Calculations on FePtNi₃ [Cmcm] with EAM (force field) (remark: without LO-TO splitting) yield a highest-frequency Γ mode without LO–TO splitting of 297 1/cm.
Calculations on Mg₂Y₂O₅ [P6₃/mmc] with DFT (PBEsol) (remark: without LO-TO splitting) yield a highest-frequency Γ mode without LO–TO splitting of 661 1/cm.
With HSE06+D3(BJ), we obtain for C₅H₅BrNO₄Re [P1̄] (at 2 GPa) (remark: without LO-TO splitting) a highest-frequency Γ mode without LO–TO splitting of 3416 1/cm.
With PET-OMat-S (machine-learned potential), we obtain for TiVWCo₉ [R3m] (remark: without LO-TO splitting) a highest-frequency Γ mode without LO–TO splitting of 295 1/cm.
Calculations on a two-dimensional crystal of CdSnSeTe (biaxially strained in plane by +1%) with DFT-LDA (remark: doubtful: the smearing may have much effect on the result; without LO-TO splitting) yield a highest-frequency Γ mode without LO–TO splitting of 184 1/cm.
Calculations on Sc₂CoSn [P4/mmm] with DFT (PBEsol) (remark: without LO-TO splitting) yield a highest-frequency Γ mode without LO–TO splitting of 258 1/cm.
With MEAM (force field), we obtain for MnCo₂Fe₉ [P4/mmm] (remark: without LO-TO splitting) a highest-frequency Γ mode without LO–TO splitting of 253 1/cm.
Calculations on BaBiS3 [Pm-3m] with MACE-MPA-0 (machine-learned potential) (remark: without LO-TO splitting) yield a highest-frequency Γ mode without LO–TO splitting of 227 1/cm.